First-principles data

Crystal & Symmetry & System & Method & Remark & Result & experimental value \\
\hline
Ba2YO3F & P4/nmm & (100) surface, 8.7 Å film & r²SCAN+D3(BJ) & - & surface energy per unit area 0.80 J/m2 & - \\
Zr3Pt2AuAl3 & P31m & Pd substituting for Pt, 1 in 6 & LDA & doubtful: it includes the strain energy of another functional's geometry & substitution energy E_sub 0.83 eV & - \\
CuZnF5 & C2/c, No. 15 & oxygen-on-fluorine substitution (site 1 of 3), 1 out of 20 & LDA & not the ground state; doubtful: it includes the strain energy of another functional's geometry & substitution energy E_sub 2.79 eV & - \\
RuCo2Ni2Al5 & Amm2, No. 38 & - & GGA-PBEsol & - & N(E) within ~0.4 eV of EF 0.477 states/eV per atom; degree of spin polarisation around EF 0.96 %; maximum site-projected spin moment 0.170 Bohr magnetons & - \\
CuI & P-3m1, No. 164 & 2D form, 2L & SCAN & - & electron affinity (EA) 2.74 eV & CuI (F-43m): electron affinity = 3 eV \\
Mg5Y & R32, No. 155 & neutral vacant magnesium site (next to 10 Mg and 2 Y), 24-atom simulation cell, Mg-rich chemical potentials & PET-OMAD-S (machine-learned potential) & - & E_f 1.01 eV & - \\
Sr2PdGa3 & P-6m2 & - & HSE & doubtful: it includes the strain energy of another functional's geometry & ΔHf -0.61 eV/atom & - \\
PtPd3Te5Se3 & P1 & - & r²SCAN+D3(BJ) & - & average distance between Se and its 3 nearest neighbours 2.590 angstrom & - \\
Fe2CuAl3 & P4/mmm, No. 123 & - & GGA-PBEsol & - & transverse elastic wave velocity in the polycrystal 3.978 km s⁻¹; θD^el 577.4 K & - \\
SrMgGe & Pnma & (001) surface, 4.2 Å film & HISS & - & IP 2.49 eV & - \\
Y3Sc2AlN6 (010) & C2/m, No. 12 & t_film = 9.8 Å & HISS & - & calculated E_gap 2.23 eV & - \\
ferberite (FeWO4) & P2/c, No. 13 & - & GGA-PBEsol & - & total magnetic moment per atom 0.67 μ_B/atom & - \\